Computed values

| crystal | case | theory | remark | result |
|---|---|---|---|---|
| N on Si's site with added H near the interface of nitrided SiO2 on Si(001) | 7.6 Å into the Si from interface 1 | TASK | one site in one model; one charge is only metastable; the passivant doesn't stay bonded at the defect; the same calculation in HSE06 missed its lab check | Fermi energy relative to the Si VBM at which charge states +1 and 0 are equally stable -0.81 eV |
| O vacancy close to the Si(001)/HfSiO4 interface | depth 5.6 Å in a-HfSiO4 from interface 1, top Si(001) face/HfSiO4, site bound to 1 Si and 1 Hf | HSE06 | one site in one model; one charge is only metastable; not converged with the cell's size; a lower structure may be missing; this method missed its lab check | Fermi energy relative to the Si VBM at which charge states +2 and 0 are equally stable -0.14 eV; depth of the (+2/0) transition level below the Si conduction band edge 1.26 eV; thermodynamic transition level ε(+2/0) relative to the valence band maximum of amorphous HfSiO4 2.77 eV; conduction band minimum of amorphous HfSiO4 minus the (+2/0) charge transition level 3.13 eV |